First-principles data

CaCu4Sn2 (space group I4/mcm) | r²SCAN | Re(ε) at 633 nm 5.1 | optical dielectric constant (imaginary part, 633 nm) 20
C6H4Cl2N2NiO (space group P2/c) | r2SCAN+rVV10 | ⟨q_Bader⟩(Ni) 1.19 e | ⟨q_Bader⟩(C) 0.17 e | ⟨q_Bader⟩(O) -0.30 e | ⟨q_Bader⟩(N) -0.56 e | ⟨q_Bader⟩(H) 0.11 e | ⟨q_Bader⟩(Cl) -0.63 e
TlAg2RhF8 (space group P2/m) | r²SCAN | Rh 4d electron count per atom (filled states) 7.0 | Rh 4d-band center vs. VBM (occupied states) -2.23 eV | F 2p electron count per atom (filled states) 5.6 | F 2p-band center vs. VBM (occupied states) -4.75 eV
Ca2PdZn7 (space group P-4m2) | r²SCAN | CIELAB lightness L* 92 | redness (a*) -1 | b* value 10 | CIELAB chroma C* 10
Sc5Pd6In (space group Immm) | r²SCAN | Re(ε) at 633 nm -4.1 | optical dielectric constant (imaginary part, 633 nm) 6.5
V2(HPO4)3(PO4) (space group P1) | r2SCAN+U | ⟨q_Bader⟩(V) 2.43 e | ⟨q_Bader⟩(H) 0.68 e | ⟨q_Bader⟩(P) 3.90 e | ⟨q_Bader⟩(O) -1.41 e
Mn3Pd12Te (space group P4/mmm) | r²SCAN | J_s 0.72 T | spin polarization at the Fermi level -37 %
WPt6In (space group P4/mmm) | r²SCAN | μ_W 0.45 μB
Zr2CO (space group R-3m) | r²SCAN | K_0 209 GPa
K4TcO5 (space group I4) | r²SCAN | m_e* in the ab plane 7.6 mₑ | electron m* (∥ c) 22 mₑ
CrV2O6 (space group Pc) | r2SCAN+U | C44 117 GPa | C55 118 GPa | C66 37.5 GPa | C15 1.1 GPa | C25 2.5 GPa | C35 -4.8 GPa
Ca2GaMoO6 (space group P2_1/c) | r2SCAN+U | K_0 180 GPa
K3Ca2NpO6 (space group C2/m) | r2SCAN+U | J_s 0.12 T
Sr2Ti4O9F2 (space group C2/m) | r2SCAN shifted to the HSE06 gap | refractive index n for 589 nm light polarised normal to (001) 2.09 | refractive index n_b at 589 nm 2.11 | refractive index n along [100] at λ = 589 nm 2.15
LaPd4Ga6 (space group P-6m2) | r²SCAN | N(E_F) 0.34 per eV per atom
Cu4Au2Zn (space group I4/mmm) | r²SCAN | mean imaginary dielectric constant ε₂ due to interband transitions at wavelengths of 800 to 2500 nm 58